Calculated properties

formula  symmetry  system  functional  remark  result
tetragonal B2 Rh5 Sc2 Ti1  P4/mbm, No. 127  phosphorus substitutional on boron (PB), 1 in 8  r2SCAN meta-GGA  -  lattice constant a 9.261 Å; lattice constant c 3.171 Å; mean distance from the doped site to its 6 nearest neighbours 2.346 Å; change in volume per atom 1.580 %
LaYRuCu  -  (110) film, about 7 Å thick  r2SCAN meta-GGA  -  work function 3.15 eV
orthorhombic Fe5 Ir1 (010)  Cmmm, No. 65  17.3 Å film  r2SCAN meta-GGA  -  net moment 2.55 μB/atom
beta-FeB (001)  -  5.9 Å film  DFT (PBEsol)  -  mean distance to the nearest neighbour 1.894 Å; distance between the film's outermost nuclei 4.898 Å; shortest distance between two atoms 1.678 Å
trigonal Au3 Bi3 In4 (11-20)  P3m1, No. 156  4.4 Å film  DFT (PBEsol)  -  work function 4.10 eV
cubic Al1 Y3 (311)  Pm-3m, No. 221  8.5 Å film  r2SCAN meta-GGA  -  work function 3.14 eV
Co6Al5Ge  Cmmm  -  HSE06 hybrid DFT  -  net moment 0.30 μB/atom
trigonal Hf2 Nb1 S8 Zr1  P3m1, No. 156  chlorine substitutional on sulfur (ClS) (site 1 of 8), 1 in 32  HSE06+D3(BJ)  doubtful: it includes the strain energy of another functional's geometry  substitution energy 0.18 eV
hexagonal Al5 Mo1  P6<sub>3</sub>22, No. 182  zirconium substitutional on molybdenum (ZrMo), 1 in 8  mBEEF  doubtful: it includes the strain energy of another functional's geometry  substitution energy 0.35 eV
tetragonal Hf2 Ru1 Zn1  P4/mmm, No. 123  -  PET-MAD-S 1.6 (machine-learned potential)  -  elastic constant C44 58.19 GPa; Poisson's ratio (Hill average) 0.339; longitudinal speed of sound in a polycrystal 4.022 km/s; transverse speed of sound in a polycrystal 1.984 km/s; elastic Debye temperature 256.1 K
orthorhombic Co1 Ge1 Te1  Pbca, No. 61  neutral vacant germanium site (VGe), 24-atom cell  PBEsol+DMFT  -  largest lasting moment of a d shell in the paramagnet 0.921 μB; largest instantaneous moment of a d shell 1.570 μB
rhombohedral As1 Cd1 Ga1 Se1  R3m, No. 160  -  HSE06 hybrid DFT  -  calculated band gap 1.01 eV
monoclinic I1 S2 Sb1 Sr1  P2<sub>1</sub>/m, No. 11  -  DFT (PBEsol)  -  hole mass (harmonic mean over directions) 0.753 m_e
monoclinic Co1 Rh2 Se6 (110)  C2/m, No. 12  7.2 Å film  HSE06 hybrid DFT  doubtful: it includes the strain energy of another functional's geometry  surface energy 1.22 J/m2
tetragonal Br1 H4 P1  P4/nmm, No. 129  neutral vacant bromine site (VBr), 48-atom cell  HSE06+D3(BJ)  -  calculated widest gap near the Fermi level 3.869 eV; calculated gap between filled and empty levels 0.392 eV; net spin moment of the cell 1 μB; largest spin moment on one atom 0.026 μB
Ir3Rh2  I4/mmm  neutral Ir vacancy (next to 8 Ir and 4 Rh), 25-atom cell, Rh-rich  WC  doubtful: it includes the strain energy of another functional's geometry  defect formation energy 1.80 eV
cubic Hg1 Mg3 Te4  P-43m, No. 215  -  r2SCAN meta-GGA  -  longitudinal speed of sound in a polycrystal 3.444 km/s; transverse speed of sound in a polycrystal 1.693 km/s; elastic Debye temperature 174.5 K
orthorhombic Hf2 Mo1 Pt1 Si2  Pmn2<sub>1</sub>, No. 31  -  DFT (PBEsol)  -  density of states within about 0.4 eV of the Fermi level 0.558 states/eV per atom
tetragonal Ag1 Au1 Ca6 (100)  I4/mmm, No. 139  13.0 Å film  HSE06 hybrid DFT  -  calculated band gap 0.00 eV
rhombohedral Co1 Ni2 Zn1  R-3m, No. 166  -  r2SCAN meta-GGA  doubtful  lowest optical phonon at the zone centre (negative if imaginary) 88.91 cm⁻¹
orthorhombic O3 Ti1 Tl2 (100)  Pnma, No. 62  6.3 Å film  DFT (PBEsol)  -  ionization energy 5.19 eV
orthorhombic In1 N1 Y2  Cmcm, No. 63  -  PET-MAD-S 1.6 (machine-learned potential)  -  lowest optical phonon at the zone centre (negative if imaginary) 68.62 cm⁻¹
pilsenite (Bi<sub>4</sub>Te<sub>3</sub>)  -  strontium substitutional on bismuth (SrBi) (6-fold site), 1 in 16  r2SCAN meta-GGA  -  substitution energy -3.15 eV
cubic BaMoO<sub>3</sub>  -  cerium substitutional on barium (CeBa), 25% Ce  PBEsol+SOC  doubtful  net spin moment of the cell 1.067 μB